Computed values

r²SCAN with semicore states predicts that an O atom (bonded to 1 In, 1 Ga and 1 Zn at 1.86 to 2.02 Å) in InGaZnO4 in the amorphous phase (defect-free, quenched sample 2) (remark: such values missed their lab check; a learned potential made the glass) has a ¹⁷O quadrupolar coupling constant C_Q of 5.10 MHz.